Computed values

* MoSi2 (I4/mmm), interstitial Cl, most stable site, Cl taken from HCl with release of H2: PBEsol on rescaled r²SCAN geometries (remark: not checked against measurements) energy of solution ΔE_sol (ZPE not included) 8.49 eV, energy of dissolution (r2SCAN ZPVE included) 8.51 eV
* Mg interstitial in a-WSi2, initial guess: largest voids, structure relaxed, mean across sites: r2SCAN (remark: not checked against measurements; a learned potential made the glass) solution energy relative to bulk Mg -0.01 eV
* ZrC (Fm-3m), Ni substituting for C, Δμi ≤ 0 and vacancy E_f ≥ 0 as the only bounds on the rich limits, no limits from other compounds: r2SCAN (remark: not checked against measurements) solution energy of Ni under Zr-rich conditions, relative to bulk Ni 2.07 eV, solution energy of Ni under C-rich conditions, relative to bulk Ni 3.22 eV
* Pb interstitial in a-Si3N4, in charge state +1, EF = (E_VBM + E_CBM)/2, averaged over the most favourable site per cell: r2SCAN (remark: not checked against measurements; a learned potential made the glass; the guest binds to a flaw of the glass in some cells; charge or spin leaves the guest in some cells) incorporation energy relative to an isolated Pb atom -0.23 eV
* VN (P-6m2), Ir substituting for N: RPBE on r²SCAN geometries (remark: not checked against measurements; may not be converged with the cell's size) E_sol(Ir) vs. bulk Ir and N2 8.88 eV
* Ti2CN (I4_1/amd), Os substituting for C, ordered alloy: r2SCAN (remark: not checked against measurements) solution energy of Os relative to bulk Os and diamond 8.00 eV
* extra Be atom in organosilicate glass (SiCOH) with CH2 as a quarter of its bridges, in charge state +2, EF = (E_VBM + E_CBM)/2, averaged over the most favourable site per cell: r2SCAN (remark: not checked against measurements; the glass is a bond-switching model) solution energy relative to bulk Be 2.22 eV, incorporation energy relative to an isolated Be atom -1.58 eV
* AuAl2 (Fm-3m), Os on Al's site, rich limits set by the pure elements or spontaneous vacancies, ignoring other compounds: RPBE on r²SCAN geometries (remark: not checked against measurements) solution energy of Os under Au-rich conditions, relative to bulk Os 2.25 eV, solution energy of Os under Al-rich conditions, relative to bulk Os 2.88 eV